First-principles data

r²SCAN gives a-InGaZnO4 containing one V_O (cooling rate = 3 K/ps) (avg. over O sites with 1 O–In, 2 O–Ga and 1 O–Zn bonds) (remark: a learned potential made the glass; not checked against measurements) an energy relative to the average O site (charge +2) of -0.20 eV.
r²SCAN gives O-site vacancy in amorphous quaternary In–Ga–Zn–O, In:Ga:Zn = 1:2:1 (averaged over O sites with 1 In + 2 Ga neighbours) (remark: a learned potential made the glass; not checked against measurements) an energy relative to the average O site (charge +2) of 0.11 eV.
r²SCAN gives O-site vacancy in amorphous quaternary In–Ga–Zn–O, In:Ga:Zn = 1:1:4 (averaged over O sites with 3 In + 1 Zn neighbours) (remark: a learned potential made the glass; not checked against measurements) an energy relative to the average O site (charge +2) of -0.29 eV.
r²SCAN gives interstitial H in amorphous In-Ga oxide (In:Ga = 2:1) (mean over O sites bonded to 2 In + 1 Ga) (remark: a learned potential made the glass; not checked against measurements) an energy relative to the average O site (charge +1) of -0.19 eV.
r²SCAN predicts that O vacancy in amorphous In–Ga–O with a cation ratio In:Ga of 1:5 (averaged over O sites with 1 In + 3 Ga neighbours) (remark: a learned potential made the glass; not checked against measurements) has an energy relative to the average O site (charge +2) of -0.36 eV.
r²SCAN gives interstitial H in amorphous In-Ga-Zn oxide (In:Ga:Zn = 2:2:1) (mean over O sites bonded to 2 Ga + 1 Zn) (remark: a learned potential made the glass; not checked against measurements) an energy relative to the average O site (charge +1) of 0.01 eV.
r²SCAN gives an O vacancy in amorphous In-Ga-Zn oxide (In:Ga:Zn = 2:3:1) (mean over O sites bonded to 2 Ga + 1 Zn) (remark: a learned potential made the glass; not checked against measurements) an energy relative to the average O site (charge +2) of 0.11 eV.
r²SCAN gives an O vacancy in amorphous In-Ga-Zn oxide (In:Ga:Zn = 4:2:3) (mean over O sites bonded to 3 In + 1 Ga) (remark: a learned potential made the glass; not checked against measurements) an energy relative to the average O site (charge +2) of 0.02 eV.
r²SCAN gives H interstitial in amorphous Ga-Zn-O (Ga:Zn = 1:2) (averaged over O sites with 1 Ga + 3 Zn neighbours) (remark: a learned potential made the glass; not checked against measurements) an energy relative to the average O site (charge +1) of 0.08 eV.
r²SCAN gives interstitial H in amorphous In-Ga-Zn oxide (In:Ga:Zn = 3:1:1) (mean over O sites bonded to 1 In + 3 Zn) (remark: a learned potential made the glass; not checked against measurements) an energy relative to the average O site (charge +1) of -0.13 eV.
r²SCAN gives H interstitial in amorphous In-Zn-O (In:Zn = 2:1) (averaged over O sites with 2 In + 2 Zn neighbours) (remark: a learned potential made the glass; not checked against measurements) an energy relative to the average O site (charge +1) of -0.01 eV.
r²SCAN predicts that O-site vacancy in amorphous quaternary In–Ga–Zn–O, In:Ga:Zn = 1:3:2 (averaged over O sites with 2 Ga + 2 Zn neighbours) (remark: a learned potential made the glass; not checked against measurements) has an energy relative to the average O site (charge +2) of -0.17 eV.
r²SCAN predicts that O-site vacancy in amorphous quaternary In–Ga–Zn–O, In:Ga:Zn = 1:3:6 (averaged over O sites with 1 In + 2 Zn neighbours) (remark: a learned potential made the glass; not checked against measurements) has an energy relative to the average O site (charge +2) of -0.32 eV.
r²SCAN predicts that H interstitial in amorphous In-Ga-O (In:Ga = 1:2) (mean across O sites with 3 Ga in the first coordination shell) (remark: a learned potential made the glass; not checked against measurements) has an energy relative to the average O site (charge +1) of 0.03 eV.
r²SCAN predicts that O-site vacancy in amorphous quaternary In–Ga–Zn–O, In:Ga:Zn = 1:1:2 (avg. over O sites with 1 O–In, 2 O–Ga and 1 O–Zn bonds) (remark: a learned potential made the glass; not checked against measurements) has an energy relative to the average O site (charge +2) of 0.33 eV.
r²SCAN predicts that H interstitial in amorphous In-Zn-O (In:Zn = 1:2) (mean across O sites with 4 In in the first coordination shell) (remark: a learned potential made the glass; not checked against measurements) has an energy relative to the average O site (charge +1) of 0.18 eV.
r²SCAN gives O vacancy in amorphous In–Ga–O with a cation ratio In:Ga of 1:1 (mean across O sites with 3 Ga in the first coordination shell) (remark: a learned potential made the glass; not checked against measurements) an energy relative to the average O site (charge +2) of 0.16 eV.